Computed values

We ran r2SCAN on a (0001) slab of YAuSi [P63/mmc, hexagonal] (top layer Y, then AuSi) and found that its electron work function is 3.59 eV. We ran r2SCAN with HSE06 band edges on the point defect V_Cs in CsTaB2O6 [Pmn21, orthorhombic] (remark: further charges may be stable) and found that its (0/-) defect level above the top of the valence band is 1.31 eV and its (0/-) defect level below the bottom of the conduction band is 3.63 eV. We ran r2SCAN on a (001) slab of silica (SiO2) [P21/c, monoclinic] (top layer O, then SiO) and found that its depth of empty surface states below the conduction band minimum is 1.32 eV and its mean in-plane tensile surface stress is -0.2 N/m. We ran r2SCAN+rVV10 with HSE06 band edges on the point defect F_Se in Rb2Pd3Se4 [Fddd, orthorhombic] (under the most favorable growth conditions for the defect) and found that its defect formation energy ΔH_D,q (q = +1, E_F = E_V) is 1.41 eV, its defect formation energy ΔH_D,q (q = 0, E_F = E_V) is 2.12 eV and its defect formation energy ΔH_D,q (q = -1, E_F = E_V) is 3.40 eV. When N on O's site next to interstitial H in cubic Sc2O3 [Ia-3] is calculated with r2SCAN (remark: N_O–H_i(+5) may not be converged), the metastable (5+/4+) defect level above the top of the valence band is 0.36 eV. We ran r2SCAN on the (103) surface of Ba2Cu3O4Cl2 [I4/mmm] (ending in half a plane of Cu over O2Cl) and found that its mean in-plane tensile surface stress is 0.1 N/m. When the point defect Pb_Zr in PZT 80/20 (Pb5Zr4TiO15) [Cm, monoclinic] (2a (0.45, 0, 0.11)) is calculated with r2SCAN with HSE06 band edges, the (0/2-) defect level above the top of the valence band is 2.24 eV and the (0/2-) defect level below the bottom of the conduction band is 1.76 eV. We ran r2SCAN on a (-121) slab of Ba13Bi11O36 [P-1, triclinic] (top layer 4 O, then 2 O) and found that its electron work function is 4.68 eV.